Computed values

r2SCAN meta-GGA predicts that (V_O + H) near the interface of amorphous SiO$_{2}$ with overlying orthorhombic HfO$_{2}$(100) (in orthorhombic HfO$_{2}$, 0.7 Å from interface 1) (remark: one site in one model; a metastable level in HSE06; the same calculation in HSE06 missed its lab check) has a transition level above valence band of orthorhombic HfO2 (+1/0) of 4.78 eV and a transition level above valence band of orthorhombic HfO2 (0/-1) of 4.69 eV.